Calculated properties

Crystal & Space group & System & Theory & Remark & Result \\
\hline
extra carbon atom in an interstitial position near the SiO2/SiC(11-20) boundary (4H polytype) & - & 0.9 Å deep in a-SiO2 from interface 1, coordination 1 C + 2 Si (q = +2), 1 C + 2 Si (q = -2) & r²SCAN & one site in one model; one charge is only metastable; its depth differs with its charge; the same calculation in HSE06 missed its lab check & +2/+1 trap level above the valence band edge of 4H-SiC -0.27 eV \\
zinc-blende BP & No. 216 & Sb-for-P substitution (Sb_{P}), neutral charge state & r²SCAN & - & off-centre shift of antimony relative to the lattice site 0.00 Å \\
B in place of Al at the 180° domain wall on (21-30) in wurtzite AlN & - & an IDB* with a kink every 2½ cells, whose step moves those kinks, charge 0, one defect per 123 Å² of wall & HSE06 on r2SCAN+rVV10 geometries & not checked against measurements & activation energy of the single wall step that crosses the defect, taken in the easier direction 1.274 eV; activation energy for the domain wall to step through the defect (harder direction) 1.274 eV; largest overall uphill energy for the domain wall to get past the defect, easier of the two directions 1.720 eV; ΔE_barrier for the DW to pass the defect, overall, harder direction 1.720 eV; energy barrier for moving the defect-free domain wall over the same wall area 1.497 eV \\
amorphous 2:1:1 indium-gallium-zinc oxide & - & In atom (bonded to 5 O; to 6 O without the defect; 3.84 Å from the defect) at an O vacancy holding one H (charge -1; as H on metal; the missing O was bonded to 2 In and 1 Ga; nearest metals Ga at 1.5 Å, In at 1.7 Å, In at 2.3 Å, Ga at 3.8 Å and In at 3.9 Å) & LAK on r2SCAN geometries & such values missed their lab check, which had only other elements; a learned potential made the glass; metals trap two of the electrons, and in HSE06 such forms are almost never as stable as charge +1 & ¹¹⁵In quadrupolar coupling constant C_Q 268 MHz \\
NbAu2 & P6/mmm & (11-20) top surface, current along [0001], single crystal with fully diffuse surfaces & PBEsol + a Boltzmann size-effect model & not checked against measurements; its bulk resistivity comes from a calculation that missed its lab check; the phonons aren't converged; the lattice has imaginary phonons at 295 K in one or more functionals & ρ_film (5 nm, 295 K) 12.4 μΩ-cm; ρ_film (10 nm, 295 K) 11.2 μΩ-cm; ρ_film (20 nm, 295 K) 10.4 μΩ-cm \\
amorphous 1:1:4 indium-gallium-zinc oxide & - & O atom (bonded to 4 Zn; 3.06 Å from the defect) at an O vacancy holding one H (charge +1; as H on metal; the missing O was bonded to 4 Zn; nearest metals Zn at 1.9 Å, Zn at 2.1 Å, Zn at 2.4 Å, Zn at 2.8 Å and Zn at 2.9 Å) & LAK on r2SCAN geometries & such values missed their lab check; a learned potential made the glass & C_Q(¹⁷O) -1.10 MHz \\
Ce in place of Hf at the head-to-tail 90° domain wall on (011) in polar orthorhombic (Pca21) HfO2 & - & a twin that exchanges b and c, by the operation (a,c,b), charge 0, defect at (0, 0, 0) of the non-polar parent's cell, one defect per 74 Å² of wall & r2SCAN on r2SCAN+rVV10 geometries & not checked against measurements & absolute value of the defect energy difference between the two domains 0.000 eV \\
aqueous cleavage of the Hf-O bond of Hf(OH)3-OAl(OH)2(H2O) (a cluster model of doped or mixed HfO2) by HF & - & plus 3 explicit H2O, etchant conc. 1 M, route beginning with attachment of the incoming group to the metal & PBE0-D3(BJ)/SMD//B3LYP-D4 & this method missed its lab check; includes the metal's uptake of water; the metal may hold too few waters; forms with a further bridge, which can be much lower, were left out & complexation free energy at 25 °C (reactant complex minus separated reactants) -71.4 kJ/mol; G_rel of the 1st TS (forming Hf–F bond, 25 °C, zero at separated reactants) -27.0 kJ/mol; free energy at 25 °C of the intermediate with the bond unbroken and a new non-aqua ligand on the metal centre, relative to the isolated reactants -104.6 kJ/mol; Gibbs energy at 25 °C of the second transition state, where the hafnium–oxygen bond breaks, referenced to infinitely separated reactants -52.0 kJ/mol; ΔGPC relative to isolated reactants (T = 25 °C) -101.7 kJ/mol \\